harmonic transition-state theory on rev-vdW-DF2 run on the reaction CH3C(CH3)N* → CH3C(CH2)N* + H* on Mo(321) (remark: this method missed its lab check on barriers) finished: log10 of the forward rate constant in s⁻¹ at 200 °C = 12.2, log10 of the forward rate constant in s⁻¹ at 300 °C = 12.2, log10 of the forward rate constant in s⁻¹ at 400 °C = 12.2, log10 k_b (s⁻¹ per site, unit coverages) at 300 °C = 4.8
harmonic transition-state theory on rev-vdW-DF2 run on the reaction SiC* → C* + Si* on Ru(0001) (remark: this method missed its lab check on barriers) finished: log10 of the forward rate constant in s⁻¹ at 200 °C = 8.9, log10 of the forward rate constant in s⁻¹ at 300 °C = 9.6, log10 of the forward rate constant in s⁻¹ at 400 °C = 10.0, log10 k_b (s⁻¹ per site, unit coverages) at 300 °C = 7.2
harmonic transition-state theory on r2SCAN+rVV10//rev-vdW-DF2 run on the reaction HCOOH* + Cl* → HCOO* + HCl* on Rh(111) precovered with 6.0 Cl per nm², 1.01 nm² cell (remark: the same calculation in rev-vdW-DF2 missed its lab check on clean surfaces' barriers; the slab's lower magnetic state isn't used) finished: 200 °C forward rate constant per site at unit coverages, log10(k/s⁻¹) = 3.8, 300 °C forward rate constant per site at unit coverages, log10(k/s⁻¹) = 5.3, 400 °C forward rate constant per site at unit coverages, log10(k/s⁻¹) = 6.5, log10 k_b (s⁻¹ per site, unit coverages) at 300 °C = 8.6
harmonic transition-state theory on rev-vdW-DF2 run on the reaction cyclo[C(CHCH2)CHCHCHCH]* + O* → cyclo[C(CHCH)CHCHCHCH]* + OH* on Ir(111) (remark: this method missed its lab check on barriers) finished: 200 °C forward rate constant per site at unit coverages, log10(k/s⁻¹) = -1.6, 300 °C forward rate constant per site at unit coverages, log10(k/s⁻¹) = 1.0, 400 °C forward rate constant per site at unit coverages, log10(k/s⁻¹) = 2.9, log10 k_b (s⁻¹ per site, unit coverages) at 300 °C = 3.4